Computed values

DFT-r2SCAN run on monoclinic hafnia, H_{i}–V_{Hf} pair, charge -1, at a 3-fold site of O, C1 symmetry, atom: the defect's O, with 1 O and 2 Hf as neighbours (remark: the structure may be metastable in r2SCAN; the structure changed as it relaxed) finished: ωE (stiffest axis, all other atoms clamped) = 716 cm⁻¹, single-atom vibrational frequency along the axis of intermediate stiffness with all other atoms frozen = 552 cm⁻¹, lowest vibrational wavenumber from the single-atom partial Hessian (all other atoms frozen) = 278 cm⁻¹